Formula  Symmetry  System  Functional  Result
AsGa$_4$In$_2$P$_2$Sb$_3$  No. 1  -  r²SCAN  electron band mass 0.05 m_0
CoNi$_2$PtSi$_4$  No. 11  (001) surface, 7.7 Å thin film  optB86b-vdW  workfunction 5.24 eV
MoNbS$_2$Se$_2$  No. 187  neutral Mo monovacancy (VMo), 24 atoms/cell  rev-vdW-DF2  electronic DOS in a window of about ±0.4 eV centered on the Fermi energy 0.712 states/eV per atom
wurtzite boron monophosphide  -  (10$\bar{1}$0) surface, 11.1 Å thin film  RPBE  electron affinity χ 4.30 eV